C8H4Cl12CuN6 (P-1); r2SCAN+rVV10; saturation magnetisation μ_0M_s: 0.022 T
RbCr5Te8 (C2/m); r2SCAN+rVV10; saturation magnetisation μ_0M_s: 0.46 T; P(E_F): 98 %
BiMgFe2O6 (R3); r2SCAN+U; saturation magnetisation μ_0M_s: 0.097 T; P(E_F): 45 %
Pt2CoGa (I4/mmm); r²SCAN; saturation magnetisation μ_0M_s: 0.46 T; P(E_F): -6 %